GFN1-xTB (tight binding) gives Sn₃Si₅Ge₈ (No. 8) (ordered, space group Cm, 50% unlike pairs) a V/N of 25 Å^3/atom.